Computed values

amorphous SiO2 surface with an OH density of 4.1 nm⁻², etch step (*O)SiF3 + HF(g) + NH3(g) → *OH + NH3(g) + SiF4(g) (HF breaking the last Si-O back bond, with NH3 as the proton's relay; once the site has reacted with 2 HF), Si site with initial d(Si–F) = 1.56, 1.57, 1.57 Å and d(Si–O) = 1.60 Å, 1.45 nm² supercell | transition-state theory on ωB97M-V//r2SCAN+rVV10 (remark: r2SCAN+rVV10 missed its lab check on barriers; one patch of a glass that a learned potential made; one site of one small amorphous model; the products lie above the transition state; the surface is metastable, as it has a lower form) | log10 of the rate constant of crossing the barrier in s⁻¹ (from an intermediate, 25 °C): 4.0 | log10 of the rate constant of crossing the barrier in s⁻¹ (from an intermediate, 250 °C): 8.1 | log10 of the rate constant of crossing the barrier in s⁻¹ (from an intermediate, 600 °C): 10.3
Si(001)-(2×1), bare except at the reaction site, reaction BCl* → B* + Cl* (decomposition of an adsorbed fragment; the group's Cl moves to a surface Si atom that is bonded to its site) bridging neighbouring atoms of two dimers in one row (Si and Si), surface supercell of 2.36 nm² | transition-state theory on HSE06-D3(BJ)//r2SCAN+rVV10 (remark: r2SCAN+rVV10 missed its lab check on barriers; a state with two lone dangling bonds may have a lower, spin-polarized form; the surface rearranged as it relaxed) | log10 of the rate constant of crossing the barrier in s⁻¹ (400 °C): 2.0 | log10 of the rate constant of crossing the barrier in s⁻¹ (600 °C): 4.5 | log10 of the rate constant of crossing the barrier in s⁻¹ (800 °C): 6.0 | log10 of the rate constant of crossing the barrier in s⁻¹ (1000 °C): 7.1